Simulation summary

## V_O+F near the SiO2-on-Si(001) interface (model 3), 5.6 Å from interface 1 on the amorphous SiO2 side
r2SCAN meta-GGA results
remark: one site in one model; the same calculation in HSE06 missed its lab check
transition level above valence band of Si (+1/0): 0.72 eV

## hydroxylated m-HfO2(001) (7.6 μ-OH per nm²), band of the antisymmetric Hf-O stretch of OH bonded to two Hf (3 modes per cell) at the reacting site after the step O-H* + HfCl4 → O-HfCl3* + HCl, cell area 1.1 nm²
DFT (PBEsol) results
remark: not checked against measurements; the product may have lower forms; less sure, as it couples to atoms that were held; rough, from few k-points
infrared intensity (per cell, summed over both in-plane directions): 1300 km/mol

## missing O atom near the interface of SiO2 on a relaxed Si0.25Ge0.75(001) substrate, 4.0 Å deep in amorphous SiO2 from interface 1, site coordinated to 2 Si, EF = 0 measured from the Si0.25Ge0.75 VBM, molecular O2 reference
r2SCAN meta-GGA results
remark: one site in one model; not converged with the cell's size; not checked against measurements
formation energy (charge +2): 9.59 eV

## Hf0.5Zr0.5O2 (polar orthorhombic, No. 29) doped with Ca and Ta on 3.12% and 6.25% of the cation sites respectively, fully relaxed, one Zr15Hf14Ta2CaO64 SQS, uniform switching through the tetragonal P4_2/nmc structure
r2SCAN+rVV10 results
remark: not checked against measurements
switching barrier: 55.7 meV per formula unit
energy of the reversed state relative to the start, with the dopants left in place: -4.1 meV per formula unit
spontaneous polarization (half the charge switched along c): 54.0 μC/cm²

## Ga2O3 (amorphous), O atom (neighbours Ga at 1.87 Å (which has 3 O), Ga at 1.95 Å (5 O), Ga at 1.95 Å (4 O); 1.91 Å from the defect) at an O vacancy with one H 3.0 Å away (charge 0; as H on metal; the missing O was bonded to 3 Ga; the metals nearest to the vacant site are Ga at 1.2 Å, Ga at 1.8 Å, Ga at 2.5 Å, Ga at 3.1 Å and Ga at 3.2 Å)
r2SCAN meta-GGA results
remark: a learned potential made the glass; this form is never the stable one in HSE06
net s spin on the atom (in its PAW sphere): 0.004 electrons
net p spin on the atom (in its PAW sphere): 0.074 electrons

## gaseous ReS2, name: rhenium disulfide
binary-encounter-Bethe (BEB) theory on G0W0 levels//ωB97X-D3(BJ) results
remark: not checked against measurements
total electron-impact ionization cross section at 70 eV: 13.6 Å²
total electron-impact ionization cross section at 100 eV: 12.7 Å²
total electron-impact ionization cross section at 200 eV: 9.60 Å²
total electron-impact ionization cross section at 500 eV: 5.44 Å²
total electron-impact ionization cross section at 1000 eV: 3.25 Å²

## amorphous Ga-Zn-O with Ga:Zn = 1:2, O atom (neighbours Zn at 1.91 Å (which has 4 O), Zn at 1.92 Å (4 O), Zn at 1.99 Å (4 O), Zn at 2.05 Å (4 O); 3.51 Å from the defect) at an O vacancy holding one H (charge +1; as H on metal; the missing O was bonded to 1 Ga and 3 Zn; nearest metals Ga at 1.8 Å, Zn at 2.0 Å, Zn at 2.3 Å, Zn at 3.1 Å and Ga at 3.4 Å)
LAK on r2SCAN geometries results
remark: such values missed their lab check; a learned potential made the glass; includes a lasting rearrangement of the glass
quadrupole coupling C_Q of ¹⁷O: 1.86 MHz
field-gradient asymmetry η: 0.70

## molybdenum hemicarbide (Pbcn), Ag diffusion by exchange with a vacancy, substituting for Mo, with an Mo vacancy partner, cell setting a < c < b, rich conditions bounded by the elemental phases or by spontaneous vacancy formation, other compounds neglected
optB86b-vdW on r2SCAN geometries results
remark: the same calculation in r2SCAN missed its lab check; diffusion in real samples may be far faster
activation energy of diffusion with equilibrium vacancies (Mo-rich): 5.25 eV
activation energy of diffusion with equilibrium vacancies (C-rich): 4.97 eV